crystal, system, theory, remark, ⁶⁷Zn quadrupolar coupling constant C_Q [MHz]
low-density a-InGaZnO4 model with ρ = 4.75 g·cm⁻³, "Zn atom (bonded to 3 O; to 4 O without the defect; 1.77 Å from the defect) at an O vacancy holding one H (charge -1; as H on metal; the missing O was bonded to 1 In, 1 Ga and 1 Zn; nearest metals In at 1.7 Å, Zn at 1.8 Å, Ga at 2.3 Å, In at 3.7 Å and In at 4.2 Å)", LAK on r2SCAN geometries, "such values missed their lab check; a learned potential made the glass; metals trap two of the electrons, and in HSE06 such forms are almost never as stable as charge +1", -11.9